Computed values

Task: estimate the DFT-PBEsol result for a substitutional Cr dopant (CrW) in W (remark: this method missed its lab check).
Answer: isotropic principal value of the elastic dipole (positive if it expands the crystal) -7.7 eV

Task: estimate the transition-state theory on HSE06-D3(BJ)//r²SCAN+rVV10 result for the reaction N-H* + Ru(tmm)(CO)3 → N-Ru(CO)3(tmm·H)* (Ru(tmm)(CO)3 = tricarbonyl(trimethylenemethane)ruthenium) at a full inhibitor layer of butylamine (bound by BuNH2 → C4H11N*; 1.7 per nm²), less one molecule per cell, on amorphous Si3N4 with 4.3 NH2 and 4.3 NH per nm² (1.16 nm² cell, gas at 10 Pa) (remark: not checked against measurements; a lower path may exist; from a constrained structure, not a true saddle; its edge-sharing tetrahedra may be unusually reactive; one patch of a glass that a learned potential made; the slab has a lower form; the true top may be higher; with estimated vibrations).
Answer: log10 of the rate constant of the reaction from the adsorbed state in s⁻¹ (250 °C) 2.7

Q: What does DFT-HSE06 give for OH_S in free-standing monolayer 1T-SnS2 (remark: depends on the cell's size; a lower bound, as the guest's own compounds aren't counted; not checked against measurements)?
A: The formation energy when neutral (Sn-rich, with O from O2 gas and H from H2 gas) is -1.95 eV and the formation energy when neutral (S-rich, with O from O2 gas and H from H2 gas) is -1.27 eV.

Task: estimate the r²SCAN+rVV10 result for the etch step (*Si)3Si(CH3) + H2O(g) + H2O(g) → (*Si)2Si(CH3)(OH) + *SiH + H2O(g) (H2O breaking the Si-Si back bond, with a second H2O as the proton's relay) on CH3/Si(111) at 1 ML coverage (one CH3 on every topmost Si) (1.15 nm² slab model).
Answer: change in the cell's outward dipole (after the step, with any gaseous product gone, from the surface before the step) -0.14 e Å

Q: What does LAK on r²SCAN geometries give for a Zn atom (bonded to 4 O and 1 H; to 4 O without the defect; 1.78 Å from the defect) at an O vacancy holding two H (charge 0; as two H on metals; the missing O was bonded to 1 In and 3 Zn; nearest metals Zn at 2.0 Å, Zn at 2.1 Å, In at 2.4 Å, Zn at 2.6 Å and Zn at 2.6 Å) in a-InZnO (In:Zn = 1:5) (remark: such values missed their lab check; a learned potential made the glass)?
A: The quadrupole coupling C_Q of ⁶⁷Zn is 29.8 MHz.

Q: What does LAK + Boltzmann transport with a constant relaxation time give for CrB-type SrGe (crystal structure from r2SCAN, cell edges c, a, b in order of increasing length) (remark: the same calculation in r2SCAN missed its lab check on Hall coefficients for a constant mean free path; so anisotropic that a polycrystal's value can lie far from the mean)?
A: The ordinary weak-field Hall coefficient at 295 K (negative if electron-like) (field along a) is -4.53 ×10⁻¹⁰ m³/C, the ordinary weak-field Hall coefficient at 295 K (negative if electron-like) (field along b) is 21.1 ×10⁻¹⁰ m³/C, the ordinary weak-field Hall coefficient at 295 K (negative if electron-like) (field along c) is -8.14 ×10⁻¹⁰ m³/C and the ordinary weak-field Hall coefficient at 295 K (negative if electron-like) (averaged over directions) is 2.80 ×10⁻¹⁰ m³/C.

Task: estimate the DD-RSH-CAM result for Mo on Mg's site in rutile MgF2 in P42/mnm.
Answer: distance from the Mo atom to its nearest neighbour, F (charge +4) 1.83 Å, displacement of the Mo atom from the lattice site (charge +4) 0.83 Å, distance from the Mo atom to its nearest neighbour, F (charge +3) 1.81 Å, displacement of the Mo atom from the lattice site (charge +3) 0.01 Å, distance from the Mo atom to its nearest neighbour, F (charge +2) 1.91 Å and displacement of the Mo atom from the lattice site (charge +2) 0.00 Å

Q: What does DFT-r2SCAN give for Ir(311) in Fm-3m, #225 (bulk cleaved between atomic layers separated by 1.16 Å, 16.2 Å slab, 1×1 in-plane cell, outermost Ir after relaxation)?
A: The outward displacement from the bulk site is -0.19 Å, the lateral displacement from the bulk site is 0.05 Å, the Bader charge is -0.07 e and the shortest Ir-Ir distance is 2.594 Å.

Q: What does B2GP-PLYP-D3(BJ)//ωB97X-D3(BJ) give for gas-phase dissociative attachment (e + C2H5F → H + CH2FCH2⁻, anion made up of weakly associated fragments) (parent molecule: fluoroethane) (remark: not checked against measurements)?
A: The thermochemical threshold energy at 0 K is 2.44 eV.

Q: What does B3LYP-D4/C-PCM give for the solute Ge(GeH3)(SiH3)(OH)-SiH3 in liquid H2O (bond at the dash intact, prior to any attack)?
A: The Ge-Si distance (bond to the leaving group) is 2.404 Å.

Q: What does HSE06 on r²SCAN geometries give for an O atom (bonded to 3 In; to 3 In and 1 Ga without the defect; 1.90 Å from the defect) at an O vacancy (charge +2; the missing O was bonded to 4 In; nearest metals In at 2.1 Å, In at 2.3 Å, In at 2.7 Å, In at 2.9 Å and In at 3.2 Å) in amorphous In-Ga-Zn oxide (In:Ga:Zn = 10:1:1) (remark: such values missed their lab check; a learned potential made the glass)?
A: The quadrupole coupling C_Q of ¹⁷O is -3.39 MHz.

Q: What does RPBE//rev-vdW-DF2 give for Al(CH3)F(ads) → Al(CH3)(ads) + F(ads) on RhAl(110) with mixed Al/Rh termination?
A: The activation barrier from the adsorbed reactant is 0.70 eV.

Task: estimate the DFT-r2SCAN result for bcc Mo asymmetric Σ27 35.4° (1 -4 1)/(-11 -4 5) grain boundary with interstitial C (number 14 of 67 candidate sites, most stable first, ranked by a machine-learned force field, solute areal density 0.79 nm⁻²) (remark: not checked against measurements).
Answer: segregation energy from its most stable site in bulk Mo (negative if bound) -1.52 eV

Q: What does LDA on r²SCAN geometries give for the CTB on (111) in Pt in Fm-3m, #225 (remark: not checked against measurements)?
A: The fault energy is 162 mJ/m².

Task: estimate the r²SCAN+rVV10 result for a surface Ru atom (bonded to 9 Ru, and to Mo of the adsorbate; level with the adsorbate-free surface's top heavy atom) beside the adsorbed product of the step MoCl4* → MoCl3* + Cl* (earlier: MoCl5 dissociates at its bond to Cl) on bare (0001)-oriented ruthenium surface (surface concentration Γ = 0.99 nm⁻²) (remark: the product may have lower forms).
Answer: shortest bond length Ru-Ru 2.60 Å, longest bond length Ru-Ru 2.86 Å and bond length Ru-Mo (to the adsorbate) 2.18 Å

Q: What does DFT-r2SCAN give for a Zn atom (bonded to 4 O; 3.15 Å from the defect) at an O vacancy (charge +2; the missing O was bonded to 2 In and 2 Zn; nearest metals Zn at 2.0 Å, In at 2.2 Å, In at 2.5 Å, Zn at 2.6 Å and Ga at 3.1 Å) in InGaZnO4 with an amorphous structure (remark: such values missed their lab check; a learned potential made the glass; includes a lasting rearrangement of the glass)?
A: The quadrupole coupling C_Q of ⁶⁷Zn is 19.8 MHz and the field-gradient asymmetry η is 0.24.